DFT results

isolated Ge adatom on Al(110) by r²SCAN+rVV10 => shortest distance to an Al atom at the most stable adsorption site 2.66 Å, height h at the preferred adsorption site, above the top atom of the clean surface 1.28 Å, Bader charge in the most favourable adsorption site -1.53 e, adatom local spin magnetic moment, magnitude, by Hirshfeld analysis at the energetically most favorable site 0.00 μ_B